Simulation summary

SnZnSSe, sheet, on the lattice of SnCdSSe
functional: PBEsol
remark: doubtful
ionization energy: 4.91 eV

Al2PBr, free-standing 2D crystal
functional: PBE
ionization energy: 4.95 eV

BiSb3Se3Te3, free-standing 2D crystal, uniaxial strain εyy = +3%, y in-plane and ⊥ shortest lattice vector
functional: HSE06@PBE
remark: doubtful
ionization energy: 5.68 eV

WSeTe, free-standing 2D crystal, uniaxial Δa/a0 = +1%, with a the shortest lattice vector
functional: PBE
ionization energy: 4.80 eV

InGa5Te5Se, sheet, +1.5% biaxial strain in its plane
functional: PBEsol
remark: doubtful
ionization energy: 5.30 eV

GeBiSbSe4, free-standing 2D crystal
functional: LDA
remark: doubtful
ionization energy: 5.94 eV

WMoS4, free-standing 2D crystal
functional: SCAN
ionization energy: 6.09 eV

GeSe, free-standing 2D crystal, biaxial in-plane strain ε = -2%
functional: PBE
remark: doubtful: the k-points may have missed a band edge, or a crossing of bands
ionization energy: 4.26 eV